DFT results

Within LAK on r²SCAN geometries, an O atom (neighbours Ga at 1.87 Å (which has 5 O), Zn at 1.91 Å (4 O), In at 2.05 Å (5 O); 2.52 Å from the defect) at interstitial H (charge 0; as H on metal; nearest metals Zn at 1.8 Å, Ga at 2.7 Å, Zn at 2.8 Å, Ga at 3.1 Å and Ga at 3.2 Å) in a-InGaZnO4 (cooling rate 3 K/ps) (remark: a learned potential made the glass; this form is never the stable one in HSE06) is found to have a spin-up minus spin-down s-electron count in the atomic PAW sphere of 0.003 electrons and a p component of the local spin magnetization in the PAW sphere of 0.056 electrons. gaseous Zr(SiH3)4 (name: tetrakis(silyl)zirconium) was studied in B2GP-PLYP-D3(BJ)//ωB97X-D3(BJ) (remark: not checked against measurements), where its vertical ionisation energy (VIE) equals 8.86 eV, its adiabatic ionisation potential (AIP) for forming the rearranged cation equals 6.25 eV, its VEA equals 2.04 eV, its electron affinity (adiabatic) equals 2.39 eV and its vertical photodetachment energy of the anion equals 2.58 eV. Within HSE06 hybrid DFT, an O interstitial near the Al2O3/GaN(0001) interface (3.1 Å into the amorphous Al2O3 from interface 1, the Ga face, (0001), of GaN against Al2O3, bonded to 2 Al + 1 O at charge 0, bonded to 3 Al at charge -2) (remark: one site in one model) is found to have a net spin moment of the cell at charge -2 of 0.00 μ_B, an O–Al bond length, the shortest bond of the O atom, in charge state -2 of 1.719 Å and an IAO charge of the O atom, charge state -2 of -0.91 e. Within rev-vdW-DF2, the reaction CCHCHCHCC* → CCCHCHCC* + H* on Mo(111) (remark: this method missed its lab check) is found to have an E_a from the adsorbed reactant of 0.62 eV. An In atom (neighbours O at 2.03, 2.06, 2.13 and 2.14 Å; nearest metal Zn at 3.12 Å; 2.73 Å from the defect) at an O vacancy (charge +1; the missing O was bonded to 3 In and 1 Zn; nearest metals Zn at 1.9 Å, In at 2.1 Å, In at 2.4 Å, In at 2.7 Å and Zn at 3.6 Å) in amorphous In-Ga-Zn oxide (In:Ga:Zn = 1:1:2) was studied in LAK on r²SCAN geometries (remark: not checked against measurements; a learned potential made the glass; it may ionize in a larger cell; the isotropic part lacks core polarization; this form is never the stable one in HSE06), where its ¹¹⁵In hyperfine tensor average (A_xx + A_yy + A_zz)/3 equals 113 MHz, its smallest-magnitude eigenvalue of the In-115 hyperfine matrix equals 111 MHz, its ¹¹⁵In hyperfine interaction along the principal axis of second-strongest coupling equals 113 MHz and its largest-magnitude eigenvalue of the In-115 hyperfine matrix equals 115 MHz. Within ωB97M-V//ωB97X-D3(BJ), the dissociation of IO2 into IO and O in the gas phase (remark: not checked against measurements) is found to have an energy required to break the bond at T = 0 K of 2.21 eV. Si on Ir's site next to a vacancy of Ir in fcc Ir in Fm-3m (in the lowest form on its migration path) was studied in RPBE (remark: the same calculation in PBEsol missed its lab check), where its lowest principal value of the force dipole tensor (positive when it dilates the crystal) equals -15.0 eV, its intermediate eigenvalue of the elastic dipole tensor (positive for lattice expansion) equals -13.9 eV and its largest principal value of the elastic dipole tensor (positive for lattice expansion) equals -13.7 eV. the gas-phase reaction BEt3 + H2O → BEt2(OH) + C2H6 was studied in PBE0-D3(BJ) (remark: not checked against measurements; the barrier from the reactants' complex may be much higher), where its single-step enthalpy of the transition state relative to separated reactants at 298 K equals 75.5 kJ mol⁻¹ and its activation entropy at 298 K and 1 bar for a single step, relative to separated reactants equals -157 J/(mol K). Within ωB97M-V/C-PCM//B3LYP-D4, the aqueous cleavage of the Si-O bond of Si(OSiH3)2(CH3)-OSiH3 (a cluster model of a low-k organosilicate) by HF with acetic acid (3 further explicit waters, etchant at 1 mol/L, its parts already together, associative path) (remark: this method missed its lab check; in ωB97M-V/SMD it lies below a neighboring minimum, so is no barrier from that side) is found to have a ΔG(TS3, Si–O cleavage) vs. separated reactants at 25 °C of 54.6 kJ mol⁻¹. an adlayer of atomic Pt on Pt(111) (1.29 nm² cell) was studied in rev-vdW-DF2 (remark: not checked against measurements), where its average formation energy per adsorbed species at 0.8 per square nanometre, referred to solid platinum equals 1.16 eV, its average formation energy per adsorbed species at 14.8 per square nanometre, referred to solid platinum equals 0.03 eV and its average formation energy per adsorbed species at 16.3 per square nanometre, referred to solid platinum equals 0.02 eV. Within r²SCAN+rVV10, a loss peak (mostly the O-H stretch of hydrogen-bonded OH bonded to two Hf) in the infrared difference spectrum (after less before, reacting groups only, field normal to the surface, 20 cm-1 line width) of the step O-H* + SiMe2(NMe2)2 → O-SiMe2(NMe2)* + HNMe2 on hydroxylated monoclinic HfO2(-111), with 2.3 terminal OH and 2.3 bridging OH per nm² (1.3 nm² cell) (remark: not checked against measurements; the product may have lower forms) is found to have an IR intensity loss per cell (equivalent single line of the same peak height) of 38 km/mol. Within HSE06 hybrid DFT, a substitutional Ti impurity at the Zr site (TiZr) in triclinic ordered Hf0.5Zr0.5O2 in P-1, triclinic (alloy with ordered site occupancies) (remark: this method missed its lab check on levels) is found to have an emission linewidth at room temperature for hole capture by the -1 charge state of 0.67 eV. (0001) cleavage through a layer of substitutional Be on Ru sites in hexagonal Ru in P63/mmc, hexagonal (Γ_Be = 3.95 nm⁻² (1 per 4 primitive 2D cells), cell charge q = 0, cleaved between atomic planes spaced by 2.13 Å) was studied in r2SCAN meta-GGA (remark: not checked against measurements), where its relaxed W_sep (total for the two surfaces) equals 5.23 J m⁻². An O atom (bonded to 1 In and 3 Zn; 2.75 Å from the defect) at an O vacancy holding one H (charge +1; as H on metal; the missing O was bonded to 2 In and 2 Zn; nearest metals Zn at 1.9 Å, In at 2.1 Å, In at 2.3 Å, Zn at 2.9 Å and Zn at 3.5 Å) in In-Zn-O in the amorphous phase (In:Zn at. ratio 1:2) was studied in r2SCAN meta-GGA (remark: not checked against measurements; a learned potential made the glass; without the cell's charged background, about 0.2 eV higher per unit of positive charge; with the core hole its sign may differ), where its O 1s BE shift (initial state only) vs. mean O BE of the defect-free film equals 0.26 eV and its defect-induced initial-state shift in the O 1s binding energy of the same atom equals 0.18 eV. gaseous RuCpMe⁻ (doublet, anion of: (cyclopentadienyl)(methyl)ruthenium) was studied in ωB97X-D3(BJ) (remark: a ground state's spin is unsure), where its center-to-ligand d_min(Ru–C) equals 2.121 Å, its longest Ru(center)–C(ligand) distance equals 2.320 Å and its θ(C-Ru-Cp) equals 141 °. Within r2SCAN meta-GGA, substitutional N on the O site in amorphous In-Zn-O (In:Zn = 5:1) (O site, d(In–O) = 2.06, 2.13, 2.24 Å in the defect-free cell, E_F = E_CBM, chemical potentials from ½N2 and ½O2) (remark: a learned potential made the glass; not checked against measurements, and a related check on crystals missed; a single hole may be bound too weakly; one site in one model) is found to have a formation energy in charge state 0 of 4.38 eV.